| compound | case | method | remark | E(lowest product found) − E(separated reactants) for the same dissociation (product bonding may differ from the equation) [eV] |
|---|---|---|---|---|
| am-HfO2 with 6.7 F per nm² of surface | etch step *HfF5 + HF(g) → *HfF5-F + H (on 1 O) (HF splitting its H-F bond), at a site where one Hf atom starts bonded to F at 1.89, F at 2.06, F at 2.09, F at 2.15, F at 2.16, O at 1.96 Å, 1.19 nm² cell | HSE06-D3(BJ)//r²SCAN+rVV10 | not checked against measurements; an adsorbed atom ends beneath the surface; one patch of a glass that a learned potential made; one site of one small amorphous model; the surface is metastable, as it has a lower form | -0.72 |